{"formula": "Cu2CsH3", "sg": "Cmcm", "xc": "r²SCAN shifted to the HSE06 gap", "calculated onset above band gap [eV]": 0.01, "onset of direct absorption at 10 per μm [eV]": 3.02, "direct absorption at 589 nm [per μm]": 0.00, "efficiency of an ideal solar cell 0.5 μm thick by direct absorption [%]": 9.5}
{"formula": "Tl2NbBr4Cl2", "sg": "C2/m", "xc": "r²SCAN+rVV10 shifted to the HSE06 gap", "calculated onset above band gap [eV]": 0.16, "onset of direct absorption at 10 per μm [eV]": 2.88, "direct absorption at 589 nm [per μm]": 0.047, "efficiency of an ideal solar cell 0.5 μm thick by direct absorption [%]": 12.3}
{"formula": "PuBi2YO8", "sg": "C2/m", "xc": "r²SCAN shifted to the HSE06 gap", "calculated onset above band gap [eV]": 0.12, "onset of direct absorption at 10 per μm [eV]": 2.40, "direct absorption at 589 nm [per μm]": 0.00, "efficiency of an ideal solar cell 0.5 μm thick by direct absorption [%]": 18.6}
{"formula": "Ba4KAs3O", "sg": "I4/mcm", "xc": "r²SCAN+rVV10 shifted to the HSE06 gap", "calculated onset above band gap [eV]": 0.21, "onset of direct absorption at 10 per μm [eV]": 2.66, "direct absorption at 589 nm [per μm]": 1.0, "efficiency of an ideal solar cell 0.5 μm thick by direct absorption [%]": 18.1}
{"formula": "LaBaSe2F", "sg": "P4/nmm", "xc": "r²SCAN+rVV10 shifted to the HSE06 gap", "calculated onset above band gap [eV]": 1.81, "onset of direct absorption at 10 per μm [eV]": 3.15, "direct absorption at 589 nm [per μm]": 0.32, "efficiency of an ideal solar cell 0.5 μm thick by direct absorption [%]": 10.1}
{"formula": "RuTl3Cl7", "sg": "Cm", "xc": "r²SCAN+rVV10 shifted to the HSE06 gap", "calculated onset above band gap [eV]": 0.08, "onset of direct absorption at 10 per μm [eV]": 1.58, "efficiency of an ideal solar cell 0.5 μm thick by direct absorption [%]": 26.5}